Task: estimate the MACE-MPA-0 (machine-learned potential) result for a 2D form of MoSe2.
Answer: frequency of the lowest Γ-point optical mode (negative values denote imaginary frequencies) 149.9 cm-1

Task: estimate the GGA-PBEsol result for Ti3SiO8 [R-3, no. 148].
Answer: crystallographic density Dx 4.634 g/cc, avg. NN distance rNN 1.853 Å, a-axis lattice constant 6.632 Å, lattice parameter c 8.458 Å and average nearest-neighbor distance at the 6-coordinate Ti site 1.991 Å

Task: estimate the MACE-MPA-0 (machine-learned potential) result for Li2SbNbO6 [P4/mmm, no. 123].
Answer: formation energy per atom -2.0 eV atom⁻¹

Task: estimate the PBE+D3(BJ) result for FePSe3 [R-3, no. 148] ((0001) in-plane biaxial strain of -1.2%) (remark: doubtful).
Answer: perpendicular strain ε⊥ along the (0001) normal 2.235 %